BaF4Pb (P4/mmm, tetragonal) by r²SCAN -> lowest zone-centre optic mode frequency (negative when imaginary) 39.85 cm^-1, mean electronic dielectric constant ε∞ 2.693, long-wavelength refractive index n∞ averaged over polarisation directions 1.641, ne − no -0.020
AlAs4Ga2In (Cm, monoclinic) by HSE -> volume per atom 24.2 Å³ per atom
NaRbK2OI2 (I4mm) by r²SCAN+D3(BJ) -> lowest zone-centre optic mode frequency (negative when imaginary) 25.86 cm^-1, mean electronic dielectric constant ε∞ 2.903, long-wavelength refractive index n∞ averaged over polarisation directions 1.704
B1 CTi, +0.75% uniaxial strain along [001] by r²SCAN -> electron-phonon resistivity at 300 K 12.1 micro-ohm cm; vs experimental value: unstrained CTi (NaCl type, Fm-3m): resistivity 52 μΩ cm (298 K)